A C atom (in CO; bonded to O, and to 3 Ru of the surface) of reacted RuCpEt(CO)2 (split into C8H10ORu (on Ru) and CO (on Ru)) on bare Ru(0001) (coverage 0.99 per nm²) was studied in PBEsol ΔSCF on r2SCAN+rVV10 geometries (remark: its lab check passed, but had no case like this; other products may be lower), where its carbon 1s electron binding energy below the Fermi level after calibration against a single experimental peak equals 285.11 eV.

Within HSE06 ΔSCF on r2SCAN+rVV10 geometries, a C atom (in C6H15O3Si; bonded to 2 H, O and C; one of 3 alike) of the adsorbed product of the step O-H* + Si(OEt)4 → O-Si(OEt)3* + EtOH on α-cristobalite SiO₂(101) slab with single (Q3) silanols at a coverage of 4.9 nm⁻² (adsorbate coverage of 0.61 per nm²) (remark: its lab check passed, but had no case like this; the product may have lower forms) is found to have a C 1s core-level binding energy (CLBE, from the surface's pre-adsorption vacuum level, aligned to one measured peak) of 292.25 eV.

A C atom (bonded to 2 H and 2 C; one of 2 alike) of intact adsorbed BuSH on monoclinic HfO₂(1̄11) hydroxylated to 2.3 bridged and 2.3 terminal OH groups/nm² (adsorbate coverage of 0.76 per nm²) was studied in HSE06 ΔSCF on r2SCAN+rVV10 geometries (remark: its lab check passed, but had no case like this), where its C 1s core-level binding energy (CLBE, from the surface's pre-adsorption vacuum level, aligned to one measured peak) equals 289.93 eV.

Within HSE06 ΔSCF on r2SCAN+rVV10 geometries, a C atom (in C3H9Si; bonded to 3 H and Si; one of 3 alike) of reacted SiMe3(OH) (split into C3H9Si (on Si) and OH (on Si)) on clean Si(100)-p(2×2) surface with asymmetric dimers (adsorbate coverage of 0.85 per nm²) (remark: its lab check passed, but had no case like this; other products may be lower) is found to have a C 1s core-level binding energy (CLBE, from the surface's pre-adsorption vacuum level, aligned to one measured peak) of 289.04 eV.

Within HSE06 ΔSCF on r2SCAN+rVV10 geometries, a C atom (bonded to 3 H and C; one of 4 alike) of intact adsorbed Hf(NEtMe)4 on clean α-Al₂O₃(0001) slab (adsorbate coverage of 0.73 per nm²) (remark: its lab check passed, but had no case like this) is found to have a C 1s core-level binding energy (CLBE, from the surface's pre-adsorption vacuum level, aligned to one measured peak) of 289.60 eV.

A C atom (bonded to 2 H and 2 C) of intact adsorbed EtCOOH on O-covered Mo(110) (0.50 ML, threefold sites, 2×1) (adsorbate coverage of 0.89 per nm²) was studied in r2SCAN ΔSCF on r2SCAN+rVV10 geometries (remark: its lab check passed, but had no case like this), where its carbon 1s electron binding energy below the Fermi level after calibration against a single experimental peak equals 285.83 eV.